[r²SCAN] TaV in P6₃/mmc: net magnetization = 0.00 μB/atom